According to r²SCAN, the (010) surface of Mn2GeO4 in Pbam (4.6 Å film) (remark: not the ground state) has a net magnetic moment μ of 1.4 μ_B/atom.

At the r2SCAN+rVV10 level, the (100) surface plane of orthorhombic Zn$_2$MnN$_3$ in #36 (14.1 Å film) (remark: not the ground state) shows a net magnetic moment μ of 0.3 μ_B/atom.

At the GGA-PBEsol level, U4Sb4BiAs3 in I-42m shows a net magnetic moment μ of 0.5 μ_B/atom.

At the HSE level, a film with its surfaces parallel to the (100) planes of Ir$_2$Ti$_2$Y (about 8 Å thick (on the ordered crystal's own axes), with Rh for the outermost Ir) shows a net magnetic moment μ of 0.2 μ_B/atom.

According to r²SCAN, the (100) surface of MnFeSn4 in I422 (6.5 Å film) has a net magnetic moment μ of 0.8 μ_B/atom.

According to r²SCAN, the (110) surface of CoNi2B in Cmcm (12.9 Å film) has a net magnetic moment μ of 0.5 μ_B/atom.

According to PBEsol+SOC, MnNi3Ga2 in P-3m1 has a net magnetic moment μ of 0.6 μ_B/atom.

According to HSE, cubic HgMnRb$_2$Cl$_6$ in #225 (remark: not the ground state) has a net magnetic moment μ of 0.5 μ_B/atom.

At the HSE level, MnFe2Ni3 in P4/nmm shows a net magnetic moment μ of 1.9 μ_B/atom.

At the HISS level, the (100) surface plane of orthorhombic CuGdO$_3$ in #62 (9.4 Å film) shows a net magnetic moment μ of 1.4 μ_B/atom.

Experiment gives LuFeO3 (Pnma) a saturation moment per atom of 0.0108 μB (orthoferrite, in a saturating field, weak ferromagnetic moment of canted antiferromagnet). According to optPBE-vdW, orthorhombic LuFeO3 in Pnma has a net magnetic moment μ of 0.7 μ_B/atom.

At the r²SCAN level, the (100) surface plane of tetragonal Mn$_4$CaGe$_6$ in #121 (9.5 Å film) shows a net magnetic moment μ of 0.9 μ_B/atom.

According to r²SCAN, the (100) surface plane of tetragonal FeNb$_2$ in #140 (6.0 Å film) has a net magnetic moment μ of 0.7 μ_B/atom.

At the HSE level, hexagonal Hg$_2$U in #191 shows a net magnetic moment μ of 1.1 μ_B/atom.

At the PBEsol+SOC level, the (110) surface of NdN in Fm-3m (3.5 Å film) shows a net magnetic moment μ of 1.5 μ_B/atom.

At the PBEsol+U level, DyCuSn in P63mc shows a net magnetic moment μ of 1.6 μ_B/atom.